Calculated properties

r²SCAN+rVV10 predicts that the reaction O-[C3H9Si]* + GaMe3 → O-GaMe2* + [C3H9Si]Me (GaMe3 = trimethylgallium) at a full inhibitor layer of (dimethylamino)trimethylsilane (bound by SiMe3(NMe2) + H* → SiC3H9* + C2H7N; 2.5 per nm²) on amorphous HfO2 with 6.7×10¹⁴ OH/cm² (supercell area of 1.19 nm²) (remark: not checked against measurements; one patch of a glass that a learned potential made) has a transition-state energy relative to the separated reactants of 1.67 eV, a barrier height measured from the adsorbed state of 2.48 eV, an energy of the adsorbed products relative to the separated reactants of -0.32 eV and a reaction energy between isolated reactants and isolated products of 0.16 eV.
r²SCAN+rVV10 predicts that the reaction SiH(NMe2)3 → Si(NMe2)3* + H* (SiH(NMe2)3 = tris(dimethylamino)silane) at a full inhibitor layer of butanethiol (bound by BuSH → C4H9S* + ½ H2; 5.7 per nm²) on bare (0001) face of ruthenium (supercell area of 1.57 nm²) (remark: not checked against measurements; from a constrained structure, not a true saddle; the inhibitors move aside, over an unknown barrier) has a transition-state energy relative to the separated reactants of 5.29 eV and a barrier height measured from the adsorbed state of 5.84 eV.
optB88-vdW//r²SCAN+rVV10 predicts that the reaction [C2F3O2]* + Mo(CO)6 → [C2F3O2]Mo(CO)5* + CO at a full inhibitor layer of CF3COOH (bound by CF3COOH → C2O2F3* + ½ H2; 5.6 per nm²) on bare TiN(100) (1.78 nm² cell) (remark: not checked against measurements; from a constrained structure, not a true saddle) has a transition-state energy relative to the separated reactants of 6.48 eV and a barrier height measured from the adsorbed state of 6.93 eV.
r²SCAN+rVV10 gives the reaction Hf(NMe2)4 → Hf(NMe2)3* + NMe2* (Hf(NMe2)4 = tetrakis(dimethylamido)hafnium) at a full inhibitor layer of tris(dimethylamino)(methyl)silane (bound by SiMe(NMe2)3 → SiC5H15N2* + C2H6N*; 1.3 per nm²) on bare (110) face of tungsten (supercell area of 1.48 nm²) (remark: not checked against measurements; the inhibitors move aside, over an unknown barrier) a transition-state energy relative to the separated reactants of 1.84 eV, a barrier height measured from the adsorbed state of 2.77 eV, a ΔE_TS = E_TS(with inhibitor) − E_TS(without inhibitor), best site on each surface of 5.42 eV and an energy of the adsorbed products relative to the separated reactants of 1.18 eV.
optB88-vdW//r²SCAN+rVV10 predicts that the reaction [C6H6N]* + Si2Cl6 → Cl* + [C6H6N]Si(SiCl3)Cl2 at a full inhibitor layer of aniline (bound by aniline → C6H6N* + ½ H2; 5.4 per nm²) on bare Cu(111) (1.48 nm² cell) (remark: not checked against measurements; a higher saddle may lie on the way; a surface atom is drawn up, over an unknown barrier; an inhibitor lifts off the surface, over an unknown barrier; an unconfirmed saddle) has a transition-state energy relative to the separated reactants of 0.95 eV and a barrier height measured from the adsorbed state of 1.46 eV.
optB88-vdW//r²SCAN+rVV10 predicts that the reaction [C6H5O3P]H* + MoO2Cl2 → [C6H5O3P]MoO2Cl* + HCl at a full inhibitor layer of phenylphosphonic acid (bound by PhPO3H2 + OH* → PC6H6O3* + H2O; 3.4 per nm²) on amorphous SiO2 with 4.1 OH per nm² (1.45 nm² cell) (remark: not checked against measurements; one patch of a glass that a learned potential made; the slab has a lower form) has a transition-state energy relative to the separated reactants of -0.06 eV, a barrier height measured from the adsorbed state of 1.10 eV and a reaction energy between isolated reactants and isolated products of -0.43 eV.
rev-vdW-DF2//r²SCAN+rVV10 gives the reaction MoO2Cl2 → MoOCl2* + O* at a full inhibitor layer of aniline (bound by aniline → C6H6N* + ½ H2; 3.9 per nm²) on clean distorted cubic-phase TaN(100) (supercell area of 1.54 nm²) (remark: not checked against measurements; from a constrained structure, not a true saddle; its electronic state is in doubt; other bonds change too; the ideal slab's distortion is peculiar to this cell) a transition-state energy relative to the separated reactants of -0.73 eV and a ΔE_TS = E_TS(with inhibitor) − E_TS(without inhibitor), best site on each surface of 3.85 eV.
ωB97M-V//r²SCAN+rVV10 predicts that the reaction O-H* + SiH2Cl2 → O-SiH2Cl* + HCl on amorphous Al2O3 with 7.2×10¹⁴ OH/cm² (supercell area of 1.11 nm²) (remark: r2SCAN+rVV10 missed its lab check on barriers; a lower path may exist; an adduct forms first, over the path's highest saddle; one patch of a glass that a learned potential made; other bonds change too; the saddle covers only part of the step; the slab has a lower form) has a transition-state energy (relative to the separated reactants, after an earlier step) of -0.97 eV.
rev-vdW-DF2//r²SCAN+rVV10 gives the reaction [C4H9S]* + AlCl3 → Cl* + [C4H9S]AlCl2 at a full inhibitor layer of butanethiol (bound by BuSH → C4H9S* + ½ H2; 5.9 per nm²) on bare (110) face of molybdenum (supercell area of 1.54 nm²) (remark: not checked against measurements; from a constrained structure, not a true saddle; the products lie above the transition state; the top may be a constrained point on the way into the layer) a transition-state energy relative to the separated reactants of 1.89 eV.